When NbSi3C4 [#115] is calculated with GFN1-xTB (tight binding), the lowest optical phonon frequency at Γ (imaginary shown as negative) is 132.0 cm^-1. We ran PET-MAD-S 1.6 (machine-learned potential) on wurtzite GaAs [P63mc] and found that its lowest optical phonon frequency at Γ (imaginary shown as negative) is 64.20 cm^-1. When a 2D sheet of CdO is calculated with DFT (LDA), the lowest optical phonon frequency at Γ (imaginary shown as negative) is 74.38 cm^-1. When TiZrCa2O4S2 [#107] is calculated with DFT (LDA), the lowest optical phonon frequency at Γ (imaginary shown as negative) is 151.2 cm^-1 and the average ε∞ is 5.593. We ran SevenNet-l3i5 (machine-learned potential) on Al2NiTi [#156] and found that its lowest optical phonon frequency at Γ (imaginary shown as negative) is 116.7 cm^-1. We ran DFT (LDA) on Sc2S2Se [P-3m1] and found that its lowest optical phonon frequency at Γ (imaginary shown as negative) is -38.96 cm^-1. When SrPCl [#107] is calculated with optB88-vdW, the lowest optical phonon frequency at Γ (imaginary shown as negative) is -109.8 cm^-1. We ran WC on tetragonal WSi2 [I4/mmm] and found that its lowest optical phonon frequency at Γ (imaginary shown as negative) is 258.1 cm^-1. We ran rigid-ion Morse (force field) on TiSiO4 [#3] and found that its lowest optical phonon frequency at Γ (imaginary shown as negative) is -63.75 cm^-1. When beta-SrCN2 [R-3m] is calculated with DFT-PBE, the lowest optical phonon frequency at Γ (imaginary shown as negative) is 189.0 cm^-1, the average ε∞ is 3.149, the long-wavelength index of refraction (isotropic average) is 1.775 and the birefringence n∥ − n⊥ relative to the optic axis is 0.444. When Hg2CdSe3 [#21] is calculated with Stillinger-Weber (force field), the lowest optical phonon frequency at Γ (imaginary shown as negative) is 57.89 cm^-1. When GeSb2Se4 [#119] is calculated with DFT-PBE, the lowest optical phonon frequency at Γ (imaginary shown as negative) is -133.1 cm^-1. When MnPdCo [#107] is calculated with MACE-MPA-0 (machine-learned potential) (remark: not the ground state; doubtful: it relaxed to a cell whose proportions differ from the given one's by over 8%), the lowest optical phonon frequency at Γ (imaginary shown as negative) is 121.6 cm^-1. We ran GFN1-xTB (tight binding) on wurtzite SiGe [P63mc] (+2.4% biaxial strain in the (0001) plane) and found that its lowest optical phonon frequency at Γ (imaginary shown as negative) is 64.25 cm^-1. When a 2D sheet of ordered Zr0.5Ti0.5Se2 (+1.6% biaxial strain in its plane) is calculated with DFT-r2SCAN, the lowest optical phonon frequency at Γ (imaginary shown as negative) is -60.33 cm^-1. When ZrHfSi2O8 [#21] (+1% uniaxial strain along [100]) is calculated with PET-OMAD-S (machine-learned potential), the lowest optical phonon frequency at Γ (imaginary shown as negative) is 104.3 cm^-1. We ran SevenNet-0 (machine-learned potential) on ZrSiC2 [#156] and found that its lowest optical phonon frequency at Γ (imaginary shown as negative) is 47.87 cm^-1. When cassiterite (SnO2) (-2% biaxial strain in the (001) plane) is calculated with DFT-PBE, the lowest optical phonon frequency at Γ (imaginary shown as negative) is 92.60 cm^-1. We ran SevenNet-0 (machine-learned potential) on Ge5Si [#44] and found that its lowest optical phonon frequency at Γ (imaginary shown as negative) is 70.16 cm^-1. When tetragonal SiS2 (-0.8% biaxial strain in the (001) plane) is calculated with revPBE+D3(BJ) (remark: doubtful: it relaxed to a cell whose proportions differ from the given one's by over 8%), the lowest optical phonon frequency at Γ (imaginary shown as negative) is 143.7 cm^-1. We ran DFT-PBE on ordered Hg0.5Zn0.5Te [#156] and found that its lowest optical phonon frequency at Γ (imaginary shown as negative) is 27.28 cm^-1. When ordered Sb2Se1.5Te1.5 [#6] is calculated with MACE-MPA-0+D3(BJ) (machine-learned potential), the lowest optical phonon frequency at Γ (imaginary shown as negative) is 12.28 cm^-1. We ran DFT-PBEsol on Ge3N4 [#159] (at 4 GPa) and found that its lowest optical phonon frequency at Γ (imaginary shown as negative) is 108.7 cm^-1. When Sb2S3 [R-3m] (+1.5% biaxial strain in the (0001) plane) is calculated with DFT (LDA), the lowest optical phonon frequency at Γ (imaginary shown as negative) is 62.24 cm^-1.